Simulation summary

HSE06 run on BaSrHfS4 [Cmcm] finished: E − E(I4mm ordering) = 0.740 meV per atom
TASK run on Ga5AsSb4 [I-4] finished: electron effective mass m* = 0.04 m₀
LAK run on W4IrPtNi2Al8 [Fmm2] (remark: doubtful: it includes the strain energy of another functional's geometry) finished: ΔHf = -0.34 eV/atom
r2SCAN run on AlB2-type tantalum diboride [P6/mmm], +3% biaxial strain in the (10-10) plane finished: optical reflectivity at a wavelength of 589 nm = 71.44 %, index of refraction at 589 nm = 1.974, k at 589 nm = 4.336, index of refraction at 193 nm = 2.207, k at 193 nm = 2.010
SevenNet-0 (machine-learned potential) run on CaIr2In2 [I4/mmm], +3% uniaxial strain along [001], other dimensions held finished: energy difference ΔE with respect to the unstrained lattice = 10.84 meV per atom, uniaxial stress (tension positive) = 5.082 GPa
r2SCAN-L run on FeCo2Pd [P4/mmm] (remark: doubtful: it includes the strain energy of another functional's geometry) finished: ΔHf = 0.04 eV/atom
r2SCAN run on RhPd3 [Pmmn] (remark: doubtful) finished: Voigt–Reuss–Hill shear modulus = 63.75 GPa, E_VRH = 172.6 GPa, Poisson's ratio from the Hill-averaged bulk and shear moduli = 0.354, aggregate compressional wave velocity VP = 4.883 km/s, polycrystalline transverse sound velocity = 2.323 km/s, Debye temperature (elastic) = 316.6 K
HSEsol run on BiVCl6 [R-3], -2% uniaxial strain along [0001] finished: maximum site-projected spin moment = 1.876 μ_B
r2SCAN run on TaWIr6 [P-6m2], +1% biaxial strain in the (0001) plane finished: out-of-plane strain normal to (0001) = -0.585 %
HSE06+BSE run on C8H4N2 [P2_1/c], at 2 GPa finished: binding energy of the first direct exciton = 0.834 eV, first bright exciton energy EX = 3.158 eV, 589 nm refractive index with excitonic contributions included = 2.045
MACE-MPA-0+D3(BJ) (machine-learned potential) run on niobium oxide dibromide (NbOBr2) [C2] finished: ΔHf = -1.78 eV/atom
PBEsol run on Mg3STe2 [P3m1] finished: lowest q = 0 optical phonon frequency ν_opt (minus sign if imaginary) = 23.25 1/cm, average electronic part of the relative permittivity = 5.260, n∞ (orientational average) = 2.293
HSE06 run on RbKMgSnTe4 [P4_222] finished: volume per atom = 34.7 Å³ per atom
rev-vdW-DF2 run on BiSb3S3Te3 [Pm] finished: volume per atom = 29.5 Å³ per atom
vdW-DF2 run on InSeS [C2/m] finished: lowest q = 0 optical phonon frequency ν_opt (minus sign if imaginary) = 52.08 1/cm
HSE06 run on Hf2Mo2C3 [R-3m] finished: theoretical Eg = 0.00 eV